C12H8Br2CoN4 (Pnnm) / r²SCAN+rVV10 / me* along c: 24 mₑ